Calculated properties

The (0001) face of Hf-Cu-Pb compound Hf$_5$CuPb$_3$ in P6$_3$/mcm, No. 193 was studied in r²SCAN, where its WF equals 3.59 eV.

Within r²SCAN, the (001) surface of LaScSi in I4/mmm is found to have a WF of 2.28 eV.

Within r²SCAN, the full-Heusler AlFeCo$_2$ (110) surface is found to have a WF of 4.77 eV.

The (100) face of Sc-Mg-Zn compound ScMg$_2$Zn in I4/mmm, No. 139 was studied in r²SCAN, where its WF equals 3.66 eV.

When NbSi2 (P6222) is measured, the work function is 4.19 eV (298 K). the C40 NbSi$_2$ (10$\bar{1}$1) surface in P6$_2$22, No. 180 was studied in r²SCAN, where its WF equals 4.68 eV.

the antiperovskite AlLa$_3$N (210) surface was studied in r²SCAN, where its WF equals 2.62 eV.

The (10$\bar{1}$0) face of TiVGaN (titanium vanadium gallium nitride) in P$\bar{3}$m1, No. 164 was studied in r²SCAN, where its WF equals 3.91 eV.

Within r²SCAN, the (11$\bar{1}$) face of Y$_6$RuSe$_5$ (yttrium ruthenium selenide) in C2/m, No. 12 is found to have a WF of 2.81 eV.

Within r²SCAN, the (210) face of W$_2$OsB$_2$ (tungsten osmium boride) in Pnnm, No. 58 is found to have a WF of 5.01 eV.

The (110) surface of Ta4W in I4/m was studied in GGA-PBEsol, where its WF equals 3.92 eV.

The (110) face of Hf-Nb-Mo compound HfNb$_2$Mo in Immm, No. 71 was studied in r²SCAN, where its WF equals 3.94 eV.

Within r²SCAN, the (211) face of Hf$_2$ZrGe$_2$ (hafnium zirconium germanide) in P4/mbm, No. 127 is found to have a WF of 3.81 eV.

Within r²SCAN, the (010) face of Sc-In-Al compound Sc$_2$In$_3$Al in Cmmm, No. 65 is found to have a WF of 3.93 eV.

The (112) face of Ho-Zn-In compound HoZnIn$_5$ in P4/mmm, No. 123 was studied in r2SCAN+rVV10, where its WF equals 4.07 eV.

Within r²SCAN, the (001) face of SrSb$_3$ (strontium antimonide) in C2/m, No. 12 is found to have a WF of 3.24 eV.

the Sc$_3$Sb$_2$Se (103) surface in Immm, No. 71 was studied in r2SCAN+rVV10, where its WF equals 3.70 eV.

Within r²SCAN, the (11-20) surface of Pt2AuPb4 in R-3m is found to have a WF of 4.14 eV.

Within r²SCAN, the (110) face of La-Cu compound La$_3$Cu$_2$ in I4/mmm, No. 139 is found to have a WF of 2.89 eV.

Within r²SCAN, the (10$\bar{1}$3) face of Sc-Rh-In compound Sc$_2$Rh$_3$In in P$\bar{3}$m1, No. 164 is found to have a WF of 3.88 eV.

Within GGA-PBEsol, the (210) surface of HfAu in Pm-3m is found to have a WF of 4.21 eV.

The (11-20) face of SmAg2Zn3 in P6/mmm, no. 191 was studied in r²SCAN, where its WF equals 3.87 eV.

The (001) face of La$_2$Al$_2$Ge$_3$ (lanthanum aluminum germanide) in C2/m, No. 12 was studied in r2SCAN+rVV10, where its WF equals 2.48 eV.

the α-Ga$_5$Fe$_6$ (021) surface was studied in r²SCAN, where its WF equals 4.46 eV.

The (111) surface of PdSe in P42/m was studied in r²SCAN, where its WF equals 5.01 eV.